DFT results

r²SCAN predicts that orthorhombic Mn<sub>3</sub>Al<sub>3</sub>Si<sub>2</sub>Ge [Fmm2, #42] has a mean nearest-neighbour (NN) distance of germanium for a coordination number of 14 of 2.689 Å.